According to r2SCAN+rVV10, a surface Zn atom (bonded to 2 F and O, and to Cl of the adsorbate; 1.4 Å below the adsorbate-free surface's top heavy atom) beside intact adsorbed HfCl4 on fluorinated wurtzite ZnO(10-10) with 11.9 F per nm² (at a coverage of 0.75/nm²) (remark: the surface is metastable, as it has a lower form; at best metastable, as a reacted form is lower; a bond of the surface opens) has a shortest Zn–F bond of 1.87 Å, a max. Zn-F bond distance of 2.06 Å, a length of the Zn–O bond of 1.92 Å and a surface–adsorbate Zn–Cl bond length of 2.51 Å.